Simulation summary

At the ωB97M-V/SMD//B3LYP-D4 level, the attack of HF₂⁻(aq) that breaks the Al–O bond of Al(OH)₂(H₂O)-OSi(OH)₃ (a cluster representing aluminum silicate) (3 further explicit waters, etchant at 1 mol/L, a path on which the metal first binds the new group) (remark: this method missed its lab check; the metal has fewer neighbors than in many solids, so may react far more easily than its film; the metal may hold too few waters; ωB97M-V's barriers on metals are below measured ones; forms with a further bridge, which can be much lower, were left out) shows an activation free energy at 25 °C (largest rise from the reactants or any earlier minimum) of 59.6 kJ mol⁻¹ and a per-bond log10 TST rate (rate in s⁻¹) for 1 M etchant at T = 25 °C of 2.3.

At the PBE0-D3(BJ)/SMD//B3LYP-D4 level, the aqueous cleavage of the Si-O bond of Si(OH)3-OSi(OH)3 (a cluster model of SiO2) by OH⁻ with N(CH3)4⁺ (3 further explicit waters, etchant at 1 mol/L, its parts already together, associative path) (remark: this method missed its lab check) shows an activation free energy at 25 °C (largest rise from the reactants or any earlier minimum) of 58.1 kJ mol⁻¹ and a base-10 logarithm of the per-bond Eyring rate in s⁻¹ at 25 °C and a pre-associated etchant concentration of 1 mol L⁻¹ of 2.6.

At the ωB97M-V/C-PCM//B3LYP-D4 level, the aqueous cleavage of the Si-Sn bond of SiH2(OH)-SnH3 (a cluster model of SiGeSn) by HF (3 further explicit waters, etchant at 1 mol/L, an alternative to the lowest path found, direct path with no adduct) (remark: this method missed its lab check) shows an activation free energy at 25 °C (largest rise from the reactants or any earlier minimum) of 64.8 kJ mol⁻¹.

At the ωB97M-V/SMD//B3LYP-D4 level, the aqueous cleavage of the Si-O bond of Si(CH=CH2)(OH)2-OSiH3 (a cluster model of a low-k film or a silane's monolayer) by F⁻ (3 further explicit waters, etchant at 1 mol/L, associative path) (remark: this method missed its lab check) shows an activation free energy at 25 °C (largest rise from the reactants or any earlier minimum) of 59.9 kJ mol⁻¹, a per-bond log10 TST rate (rate in s⁻¹) for 1 M etchant at T = 25 °C of 2.3 and a log10 of the dilute-limit bimolecular TST rate constant per bond in M⁻¹ s⁻¹ at 25 °C of 2.3.

According to ωB97M-V/C-PCM//B3LYP-D4, the SiON wet-etch step in which OH⁻ cleaves the Si-N bond of the model cluster Si(OSiH₃)₃-NHSiH₃ in water (3 further explicit waters, etchant at 1 mol/L, associative path) (remark: this method missed its lab check; ωB97M-V's Si-N barriers are far below those from measured etch rates) has an activation free energy at 25 °C (largest rise from the reactants or any earlier minimum) of 38.8 kJ mol⁻¹ and a per-bond log10 TST rate (rate in s⁻¹) for 1 M etchant at T = 25 °C of 6.0.

At the PBE0-D3(BJ)/SMD//B3LYP-D4 level, the aqueous cleavage of the Ge-O bond of Ge(OH)3-OGeH3 (a cluster model of GeO2) by HCl (3 further explicit waters, etchant at 1 mol/L, its parts already together, associative path) (remark: this method missed its lab check) shows an activation free energy at 25 °C (largest rise from the reactants or any earlier minimum) of 31.2 kJ mol⁻¹ and a base-10 logarithm of the per-bond Eyring rate in s⁻¹ at 25 °C and a pre-associated etchant concentration of 1 mol L⁻¹ of 7.3.

According to ωB97M-V/SMD//B3LYP-D4, the Ge–Si bond-breaking step in the wet etching of SiGe (modeled by the Ge(SiH₃)(OH)₂-SiH₃ cluster) by aqueous HF with HCl (3 further explicit waters, etchant at 1 mol/L, its parts already together, associative path) (remark: this method missed its lab check; ωB97M-V's barriers for Ge and SiGe are far above those from measured etch rates) has an activation free energy at 25 °C (largest rise from the reactants or any earlier minimum) of 155.4 kJ mol⁻¹ and a base-10 logarithm of the per-bond Eyring rate in s⁻¹ at 25 °C and a pre-associated etchant concentration of 1 mol L⁻¹ of -14.4.

At the ωB97M-V/SMD//B3LYP-D4 level, the aqueous cleavage of the Ga-P bond of Ga(OH)2(H2O)-PH2 (a cluster model of GaP) by acid hydrolysis with H3O⁺ (2 further explicit waters, etchant at 1 mol/L, hydrolysis) (remark: this method missed its lab check; the metal has fewer neighbors than in many solids, so may react far more easily than its film; the metal may hold too few waters; ωB97M-V's barriers on metals are below measured ones) shows an activation free energy at 25 °C (largest rise from the reactants or any earlier minimum) of 70.6 kJ mol⁻¹ and a per-bond log10 TST rate (rate in s⁻¹) for 1 M etchant at T = 25 °C of 0.4.

At the ωB97M-V/C-PCM//B3LYP-D4 level, the aqueous cleavage of the Si-O bond of Si(OH)3-OSn(OH)3 (a cluster model of a silicate of Sn) by HF (3 further explicit waters, etchant at 1 mol/L, associative path) (remark: this method missed its lab check; the metal has fewer neighbors than in many solids, so may react far more easily than its film; the metal may hold too few waters; forms with a further bridge, which can be much lower, were left out) shows an activation free energy at 25 °C (largest rise from the reactants or any earlier minimum) of 54.9 kJ mol⁻¹ and a per-bond log10 TST rate (rate in s⁻¹) for 1 M etchant at T = 25 °C of 3.2.

At the LC-ωPBE-D3(BJ)/SMD//B3LYP-D4 level, the Si-Si bond-breaking attack of HF₂⁻(aq) on the SiH₂(SiH₃)-SiH₃ cluster model of silicon (3 further explicit waters, etchant at 1 mol/L, associative path) (remark: this method missed its lab check; rough, as its top isn't a saddle) shows an activation free energy at 25 °C (largest rise from the reactants or any earlier minimum) of 128.0 kJ mol⁻¹ and a per-bond log10 TST rate (rate in s⁻¹) for 1 M etchant at T = 25 °C of -9.6.

At the PBE0-D3(BJ)/SMD//B3LYP-D4 level, aqueous Si–Ge scission in a Si(GeH₃)(OH)₂-GeH₃ cluster used to model SiGe (H2O as the attacking species, ethylenediamine as the promoter) (3 further explicit waters, etchant at 1 mol/L, associative path) (remark: this method missed its lab check; ωB97M-V's barriers for Ge and SiGe are far above those from measured etch rates) shows an activation free energy at 25 °C (largest rise from the reactants or any earlier minimum) of 43.7 kJ mol⁻¹ and a per-bond log10 TST rate (rate in s⁻¹) for 1 M etchant at T = 25 °C of 5.1.

According to ωB97M-V/SMD//B3LYP-D4, the aqueous Si-Si cleavage reaction between HF and the Si(SiH₃)F₂-SiH₃ cluster model of silicon (3 further explicit waters, etchant at 1 mol/L, associative path) (remark: this method missed its lab check) has an activation free energy at 25 °C (largest rise from the reactants or any earlier minimum) of 69.7 kJ mol⁻¹, a per-bond log10 TST rate (rate in s⁻¹) for 1 M etchant at T = 25 °C of 0.6 and a log10 of the dilute-limit bimolecular TST rate constant per bond in M⁻¹ s⁻¹ at 25 °C of 0.6.

At the ωB97M-V/SMD//B3LYP-D4 level, H₃PO₄-induced Si–F bond rupture in Si(OH)₃-F in aqueous media (3 further explicit waters, etchant at 1 mol/L, associative path) (remark: this method missed its lab check) shows an activation free energy at 25 °C (largest rise from the reactants or any earlier minimum) of 69.5 kJ mol⁻¹, a per-bond log10 TST rate (rate in s⁻¹) for 1 M etchant at T = 25 °C of 0.6 and a log10 of the dilute-limit bimolecular TST rate constant per bond in M⁻¹ s⁻¹ at 25 °C of 0.6.

According to PBE0-D3(BJ)/SMD//B3LYP-D4, the aqueous cleavage of the Si-O bond of Si(CH3)-O at a corner of the cage Si4O6, whose other corners bear H (a cluster model of a low-k organosilicate) by HF with H3O⁺ (3 further explicit waters, etchant at 1 mol/L, its parts already together, an alternative to the lowest path found, direct path with no adduct) (remark: this method missed its lab check) has an activation free energy at 25 °C (largest rise from the reactants or any earlier minimum) of 80.9 kJ mol⁻¹.

According to LC-ωPBE-D3(BJ)/SMD//B3LYP-D4, the Ga-O bond-breaking step in the wet etch of Ga(OH)₂(H₂O)-OSi(OH)₃ (cluster model of Ga silicate) by aqueous HF with H₃O⁺ (3 further explicit waters, etchant at 1 mol/L, its parts already together, a path on which the metal first binds the new group) (remark: this method missed its lab check; the metal has fewer neighbors than in many solids, so may react far more easily than its film; the metal may hold too few waters; ωB97M-V's barriers on metals are below measured ones; forms with a further bridge, which can be much lower, were left out) has an activation free energy at 25 °C (largest rise from the reactants or any earlier minimum) of 37.6 kJ mol⁻¹ and a base-10 logarithm of the per-bond Eyring rate in s⁻¹ at 25 °C and a pre-associated etchant concentration of 1 mol L⁻¹ of 6.2.

At the r2SCAN-D4/SMD//B3LYP-D4 level, the cleavage of the Ge–Ge bond in Ge(OH)₃-GeH₃ (Ge cluster model) by HF in aqueous solution (3 further explicit waters, etchant at 1 mol/L, associative path) (remark: this method missed its lab check; ωB97M-V's barriers for Ge and SiGe are far above those from measured etch rates) shows an activation free energy at 25 °C (largest rise from the reactants or any earlier minimum) of 145.8 kJ mol⁻¹ and a per-bond log10 TST rate (rate in s⁻¹) for 1 M etchant at T = 25 °C of -12.7.

At the ωB97M-V/C-PCM//B3LYP-D4 level, the aqueous cleavage of the Si-H bond of Si(SiH3)3-H (a cluster model of silicon) by water (helped by F⁻) (3 further explicit waters, etchant at 1 mol/L, an alternative to the lowest path found, associative path) (remark: this method missed its lab check) shows an activation free energy at 25 °C (largest rise from the reactants or any earlier minimum) of 154.6 kJ mol⁻¹.

According to ωB97M-V/C-PCM//B3LYP-D4, the aqueous cleavage of the Ge-Ge bond of Ge(GeH3)(OH)2-GeH3 (a cluster model of germanium) by F⁻ with NH4⁺ (3 further explicit waters, etchant at 1 mol/L, its parts already together, associative path) (remark: this method missed its lab check; ωB97M-V's barriers for Ge and SiGe are far above those from measured etch rates) has an activation free energy at 25 °C (largest rise from the reactants or any earlier minimum) of 112.5 kJ mol⁻¹ and a base-10 logarithm of the per-bond Eyring rate in s⁻¹ at 25 °C and a pre-associated etchant concentration of 1 mol L⁻¹ of -6.9.

At the r2SCAN-D4/SMD//B3LYP-D4 level, rupture of the Si–O bond of Si(OH)₃-OSiH₃ (a molecular model of SiO₂) by H₂PO₄⁻-assisted water attack in aqueous medium (3 further explicit waters, etchant at 1 mol/L, associative path) (remark: this method missed its lab check) shows an activation free energy at 25 °C (largest rise from the reactants or any earlier minimum) of 48.7 kJ mol⁻¹ and a per-bond log10 TST rate (rate in s⁻¹) for 1 M etchant at T = 25 °C of 4.3.

According to DLPNO-CCSD(T)/CBS//B3LYP-D4 plus ωB97M-V/SMD solvation, the hydrolysis of the Si-Si bond in SiH₂(OH)-SiH(SiH₃)₂ (a cluster model of silicon) in aqueous solution (3 further explicit waters, in pure water, direct path with no adduct) (remark: this method missed its lab check) has an activation free energy at 25 °C (largest rise from the reactants or any earlier minimum) of 95.1 kJ mol⁻¹ and a common logarithm of the transition-state theory (TST) rate per bond per second in pure water at 25 °C of -3.9.

According to LC-ωPBE-D3(BJ)/SMD//B3LYP-D4, the aqueous Si-Si cleavage reaction between HF and the SiH₂(OH)-SiH(SiH₃)₂ cluster model of silicon (3 further explicit waters, etchant at 1 mol/L, associative path) (remark: this method missed its lab check) has an activation free energy at 25 °C (largest rise from the reactants or any earlier minimum) of 88.8 kJ mol⁻¹ and a per-bond log10 TST rate (rate in s⁻¹) for 1 M etchant at T = 25 °C of -2.8.

According to LC-ωPBE-D3(BJ)/SMD//B3LYP-D4, the Si–C cleavage reaction of Si(OH)F₂-CH₂SiH₃ (a cluster modeling SiC or SiCO) with HF in water (3 further explicit waters, etchant at 1 mol/L, an alternative to the lowest path found, associative path) (remark: this method missed its lab check) has an activation free energy at 25 °C (largest rise from the reactants or any earlier minimum) of 148.5 kJ mol⁻¹.

According to r2SCAN-D4/SMD//B3LYP-D4, the aqueous cleavage of the Ge-H bond of GeH(GeH3)2-H (a cluster model of germanium) by HF2⁻ with NH4⁺ (3 further explicit waters, etchant at 1 mol/L, its parts already together, direct path with no adduct) (remark: this method missed its lab check; ωB97M-V's barriers for Ge and SiGe are far above those from measured etch rates) has an activation free energy at 25 °C (largest rise from the reactants or any earlier minimum) of 120.2 kJ mol⁻¹ and a base-10 logarithm of the per-bond Eyring rate in s⁻¹ at 25 °C and a pre-associated etchant concentration of 1 mol L⁻¹ of -8.3.

At the r2SCAN-D4/SMD//B3LYP-D4 level, aqueous-phase rupture of the Si–O linkage by H2O in zirconium silicate modeled as the cluster Si(OH)₃-OZr(OH)₃ (3 further explicit waters, in pure water, associative path) (remark: this method missed its lab check; the metal has fewer neighbors than in many solids, so may react far more easily than its film; the metal may hold too few waters; forms with a further bridge, which can be much lower, were left out) shows an activation free energy at 25 °C (largest rise from the reactants or any earlier minimum) of 71.4 kJ mol⁻¹ and a common logarithm of the transition-state theory (TST) rate per bond per second in pure water at 25 °C of 0.3.

At the ωB97M-V/SMD//B3LYP-D4 level, the attack of aqueous F⁻, accompanied by NH₄⁺, on SiO₂ (modeled by the Si(OSiH₃)₃-OH cluster) with rupture of the Si–O bond (3 further explicit waters, etchant at 1 mol/L, its parts already together, an alternative to the lowest path found, associative path) (remark: this method missed its lab check) shows an activation free energy at 25 °C (largest rise from the reactants or any earlier minimum) of 69.4 kJ mol⁻¹.

According to LC-ωPBE-D3(BJ)/SMD//B3LYP-D4, the aqueous cleavage of the Si-O bond of SiF3-OSi(CH3)3 (a cluster model of a silylated oxide or low-k film) by acid hydrolysis with H3O⁺ (3 further explicit waters, etchant at 1 mol/L, associative path) (remark: this method missed its lab check) has an activation free energy at 25 °C (largest rise from the reactants or any earlier minimum) of 77.1 kJ mol⁻¹ and a per-bond log10 TST rate (rate in s⁻¹) for 1 M etchant at T = 25 °C of -0.7.

According to ωB97M-V/C-PCM//B3LYP-D4, HCl attack on a Ge(OH)F₂-OGe(OH)₃ cluster representing GeO₂ with Ge–O bond rupture in aqueous medium (3 further explicit waters, etchant at 1 mol/L, its parts already together, an alternative to the lowest path found, associative path) (remark: this method missed its lab check) has an activation free energy at 25 °C (largest rise from the reactants or any earlier minimum) of 23.5 kJ mol⁻¹.

At the r2SCAN-D4/SMD//B3LYP-D4 level, the aqueous cleavage of the Si-N bond of Si(OH)2-NH in the ring Si(OH)2NH(SiH2NH)2 (a cluster model of silicon nitride) by F⁻ (3 further explicit waters, etchant at 1 mol/L, associative path) (remark: this method missed its lab check; ωB97M-V's Si-N barriers are far below those from measured etch rates) shows an activation free energy at 25 °C (largest rise from the reactants or any earlier minimum) of 52.7 kJ mol⁻¹ and a per-bond log10 TST rate (rate in s⁻¹) for 1 M etchant at T = 25 °C of 3.6.

At the LC-ωPBE-D3(BJ)/SMD//B3LYP-D4 level, aqueous Ge–N bond cleavage by H₂O₂ (O–O bond intact) in the Ge(OH)₃-NH₂ cluster model of an oxidized germanium nitride surface (3 further explicit waters, etchant at 1 mol/L, an alternative to the lowest path found, associative path) (remark: this method missed its lab check) shows an activation free energy at 25 °C (largest rise from the reactants or any earlier minimum) of 50.9 kJ mol⁻¹.

According to ωB97M-V/C-PCM//B3LYP-D4, the aqueous cleavage of the Si-Si bond of Si(OH)3-SiH2BH3⁻ (a cluster model of boron-doped silicon) by F⁻ (3 further explicit waters, etchant at 1 mol/L, associative path) (remark: this method missed its lab check; continuum solvation is poor at so high a charge) has an activation free energy at 25 °C (largest rise from the reactants or any earlier minimum) of 107.3 kJ mol⁻¹ and a per-bond log10 TST rate (rate in s⁻¹) for 1 M etchant at T = 25 °C of -6.0.

At the LC-ωPBE-D3(BJ)/SMD//B3LYP-D4 level, the aqueous cleavage of the Si-Si bond of SiF2-Si on an edge of a ten-atom cage cut from silicon and capped with H, as on a (100) face (a cluster model of silicon) by OH⁻ (3 further explicit waters, etchant at 1 mol/L, associative path) (remark: this method missed its lab check; rough, as its top isn't a saddle) shows an activation free energy at 25 °C (largest rise from the reactants or any earlier minimum) of 44.1 kJ mol⁻¹ and a per-bond log10 TST rate (rate in s⁻¹) for 1 M etchant at T = 25 °C of 5.1.

According to r2SCAN-D4/SMD//B3LYP-D4, the Zr-O bond-breaking step in the wet etch of Zr(OH)₃-OSi(OH)₃ (cluster model of Zr silicate) by aqueous HF with H₃O⁺ (3 further explicit waters, etchant at 1 mol/L, its parts already together, a path on which the metal first binds the new group) (remark: this method missed its lab check; the metal has fewer neighbors than in many solids, so may react far more easily than its film; the metal may hold too few waters; ωB97M-V's barriers on metals are below measured ones; forms with a further bridge, which can be much lower, were left out) has an activation free energy at 25 °C (largest rise from the reactants or any earlier minimum) of 59.5 kJ mol⁻¹ and a base-10 logarithm of the per-bond Eyring rate in s⁻¹ at 25 °C and a pre-associated etchant concentration of 1 mol L⁻¹ of 2.4.